Simulation summary

formula & space group & theory & polycrystalline transverse sound velocity [km/s] & Debye temperature Θ_D from the average sound velocity [K] \\
\hline
ordered Ca₂Al₁.₅Ga₀.₅O₅ & C2/m, monoclinic & SevenNet-l3i5 (machine-learned potential) & 4.139 & 599.1 \\